{"compound": "hexagonal La2O3", "space_group": "P-3m1", "system": "Si on La's site next to a vacancy of La, charge -1, spin 1/2, about C1 symmetry, nucleus: La with 7 O at 2.35 to 2.99 Å, 4.15 Å from the atom with the most spin", "method": "r2SCAN on HSE06 geometries", "remark": "this charge is never the stable one; the isotropic part lacks core polarization", "A_iso(¹³⁹La) [MHz]": 2.65, "lanthanum-139 axial hyperfine parameter b (with A∥ = a + 2b) [MHz]": 3.39}